6H-carborundum (relaxed from P63mc polymorph 1) was studied in revPBE+D3(BJ) (remark: doubtful: it includes the strain energy of another functional's geometry), where its structural energy difference relative to the R3m form equals -0.44 meV atom⁻¹.